First-principles data

hexagonal Fe3Mn3Sn2 [P-6m2, hexagonal], under biaxial strain of +1% in the (0001) plane
functional: LAK
density of states within about 0.2 eV of the Fermi energy: 0.731 states/eV per atom
spin polarisation near the Fermi level: -39.33 %
max. atomic spin moment m_s: 3.240 μ_B

trigonal In2S2Se [P-3m1, trigonal]
functional: r²SCAN+rVV10
density of states within about 0.2 eV of the Fermi energy: 0.196 states/eV per atom